Computed values

the aqueous reaction of the OH⁻ ion with Hf(OH)3–OSi(OH)3 (a molecular model of hafnium silicate) to cleave the Hf–O linkage (with 3 extra water molecules treated explicitly, 1 mol L⁻¹ etchant, via hydrolysis) was studied in ωB97M-V/C-PCM//B3LYP-D4 (remark: this method missed its lab check; the metal has fewer neighbors than in many solids, so may react far more easily than its film; the metal may hold too few waters; ωB97M-V's barriers on metals are below measured ones; forms with a further bridge, which can be much lower, were left out), where its Gibbs energy of activation at 25 °C taken as the largest increase from the reactants or any preceding minimum equals 64.1 kJ mol⁻¹ and its per-bond log10 TST rate (rate in s⁻¹) for 1 M etchant at T = 25 °C equals 1.6. Within PBE0-D3(BJ)/SMD//B3LYP-D4, the oxidation of the Si–Si bond in the silicon cluster model SiH(OH)2-SiH3 by HO2⁻ in aqueous solution (explicit solvation by 3 extra waters, 1 molar etchant, oxidation in more than one elementary step) (remark: this method missed its lab check) is found to have a Gibbs energy of activation at 25 °C taken as the largest increase from the reactants or any preceding minimum of 35.8 kJ mol⁻¹ and a per-bond log10 TST rate (rate in s⁻¹) for 1 M etchant at T = 25 °C of 6.5. Within ωB97M-V/SMD//B3LYP-D4, the aqueous cleavage of the Si-C bond of SiF3-CH3 (a cluster model of a low-k organosilicate) by water (4 further explicit waters, in pure water, associative path) (remark: this method missed its lab check) is found to have a Gibbs energy of activation at 25 °C taken as the largest increase from the reactants or any preceding minimum of 152.1 kJ mol⁻¹ and a log10 k (Eyring, per bond, k in s⁻¹, 25 °C, pure water) of -13.8. Within r²SCAN-D4/SMD//B3LYP-D4, aqueous Si-O scission with HF as the etching species (Si(OSiH3)F2-OSiH3 cluster for SiO2) (associative pathway, 3 additional explicit waters, etchant concentration 1 mol/L) (remark: this method missed its lab check) is found to have a Gibbs energy of activation at 25 °C taken as the largest increase from the reactants or any preceding minimum of 43.1 kJ mol⁻¹ and a per-bond log10 TST rate (rate in s⁻¹) for 1 M etchant at T = 25 °C of 5.2.